Simulation summary

formula  symmetry  case  method  remark  result
SiI$_{3}$CH$_{3}$ on the Mo/Si-terminated (110) surface of tetragonal MoSi$_{2}$  -  -  r2SCAN+rVV10//rev-vdW-DF2  the same calculation in rev-vdW-DF2 missed its lab check  binding energy to the surface (negative if bound) -2.82 eV; E$_{f}$ (vs. CH$_{4}$(g), SiH$_{4}$(g), HI(g), H$_{2}$(g)) -4.85 eV
Al$_{3}$Zr  I4/mmm, tetragonal  aluminum interstitial, near-⟨001⟩ Al-Al split interstitial on the Al site, D023 phase  RPBE + dilute-defect thermodynamics  not checked against measurements  effective formation energy at 300 °C in the stoichiometric crystal 2.20 eV; apparent defect formation energy at 300 °C, 0.2 at.% excess Al 1.74 eV; apparent defect formation energy at 300 °C, 0.2 at.% excess Zr 2.56 eV